HSE06 on r²SCAN+rVV10 geometries run on t-HfO2 (P42/nmc) with 1.56% C on the anion sites and 1.56% compensating O vacancies (per O site), stress-free, Hf32CO62 cell (remark: not checked against measurements; the tetragonal cell is distorted, and is tetragonal only on average) finished: calculated E_g (counting any defect levels) = 4.42 eV
HSE06 (relaxed in HSE06) run on Cl_O defect in a-In-Ga-Zn-O with a cation ratio of In:Ga:Zn = 4:2:3, at an O site originally bonded to Zn at 2.08 Å, In at 2.11 Å, In at 2.18 Å, In at 2.21 Å (remark: a learned potential made the glass; not checked against measurements; one site in one model) finished: Fermi level, counted upwards from the conduction band minimum, at which the ion takes two electrons and parts into a neutral O vacancy and a distant ion (charge +1) = 0.47 eV
r2SCAN run on gallium arsenide (GaAs) [F-43m, #216], ordered alloy with Si substituting for 1 of 8 As atoms, neutral Ga8As7Si cell of symmetry F-43m, in shear on (111) along [11-2], other stresses relaxed finished: true shear stress at a shear strain of 1.4% = 0.39 GPa, true shear stress at a shear strain of 3.5% = 1.01 GPa, true shear stress at a shear strain of 7% = 1.97 GPa, true shear stress at a shear strain of 10.5% = 2.90 GPa, true shear stress at a shear strain of 14% = 3.73 GPa, true shear stress at a shear strain of 17.5% = 4.44 GPa
TASK run on O vacancy near the interface of Al2O3/SiO2 on Si(001), 1.4 Å into the amorphous SiO2 from interface 4, the lower (001) face of Si against SiO2, at a site bonded to 2 Si (remark: one site in one model; the same calculation in HSE06 missed its lab check) finished: effective U for charge state 0 = 3.06 eV